First-principles data

Q: What does N12 give for BaSrAg2P2 (space group P-3m1)?
A: The ΔHf is -0.64 eV per atom.